a parallel bilayer of MoS2 midway between AbA BcB and AbA CaC stacking, under a vertical pressure of 8 GPa, sites lettered from the bottom, anions in capitals | r2SCAN+rVV10 (remark: not checked against measurements) | enthalpy relative to AbA BcB stacking 55.60 meV per unit cell | perpendicular distance between facing atomic planes of neighbouring layers 2.686 Å